DFT results

Compound  Symmetry  Case  Theory  ΔE_sub [eV]
Pt3In2  P63/mmc  Ta substituting for In (site 2 of 3), 1 in 16  r2SCAN meta-GGA  0.68
Hf2CSe  R3m, rhombohedral  zirconium substitutional on hafnium (Zr_Hf) (site 1 of 2), on 1 of 14 sublattice sites  SevenNet-0 (machine-learned potential)  0.00